DFT results

| Crystal | Case | Method | Remark | Harmonic O-H stretch wavenumber [cm-1] | O-H bond length [Å] | Bader charge of H [e] |
|---|---|---|---|---|---|---|
| interstitial H in amorphous InGaZnO4 | charge -1, as a hydroxyl whose O is bonded to Ga at 1.96 Å, Zn at 2.03 Å, In at 2.48 Å, with the next O 1.8 Å from H | DFT-r2SCAN | a learned potential made the glass; this method's wavenumbers just missed their lab check | 3346 | 0.983 | 0.59 |